| formula | system | theory | remark | oxygen-17 hyperfine interaction tensor eigenvalue closest to zero [MHz] | ¹⁷O principal hyperfine coupling constant (middle by magnitude) [MHz] | ¹⁷O A-tensor eigenvalue of largest magnitude [MHz] | core contribution to the ¹⁷O Fermi contact term [MHz] |
|---|---|---|---|---|---|---|---|
| monoclinic hafnium oxide | N_O-Si_Hf, charge +2, spin 1/2, on the O site with 3 Hf at a mean 2.08 Å, about C1 symmetry, nucleus: O with 3 Hf at 2.04 to 2.12 Å, 2.61 Å from the atom with the most spin | HSE | - | -11.2 | -11.2 | -22.2 | 2.56 |
| low quartz (silica) | F_O-F_O, charge -1, spin 1/2, about C1 symmetry, nucleus: O with 2 Si at 1.58 to 1.70 Å, 1.7 Å from the atom with the most spin | HSE | this charge is never the stable one | -88.9 | -89.9 | -110 | 3.64 |